Crystal, Space group, Functional, Result
cubic HgNTi₃, Pm3̄m, r²SCAN, volume per atom 14 Å³/atom
rhombohedral Ag₃Se₈Sn₂Y₃, R3̄m, r²SCAN+rVV10, calculated bandgap 0.6 eV
tetragonal Bi₂Cd₂Rb, I4/mmm, r²SCAN, enthalpy of formation -0.3 eV/atom
tetragonal HgSnTe₄Tl₂, I4̄2m, HSE06, calculated bandgap 0.8 eV
tetragonal AcNaO₄V, P4/nmm, r²SCAN, maximum local magnetic moment 0.67 μB; magnetization 0.00 T; energy of the lowest non-ferromagnetic order relative to the ferromagnetic state -60 meV per magnetic atom
rhombohedral Cd₂F₁₅Ni₃, R3, r²SCAN+U, enthalpy of formation -1.9 eV/atom
tetragonal Co₂MgY₂, P4/mbm, r²SCAN, magnetic moment 0.0 μB/atom
cubic CaLiP, F4̄3m, r²SCAN, volume per atom 19 Å³/atom
triclinic manganese(III) hydroxide, P1, r²SCAN+rVV10, volume per atom 7 Å³/atom
trigonal LiLuO₂, P3m1, HSE06, calculated bandgap 5.8 eV
cubic GaIrW, F4̄3m, PBE, volume per atom 18 Å³/atom
trigonal AlO₆WY, P312, r²SCAN, mode-averaged longitudinal polar-optical phonon energy 73 meV
trigonal CaMn₂N₃, P3₁12, r²SCAN, magnetic moment 1.2 μB/atom
hexagonal MoPRu, P6̄2m, r²SCAN, enthalpy of formation -0.5 eV/atom
cubic AlO₆RuSr₂, Fm3̄m, r²SCAN, volume per atom 11 Å³/atom
orthorhombic NiO₄Os, Cmcm, r²SCAN, volume per atom 12 Å³/atom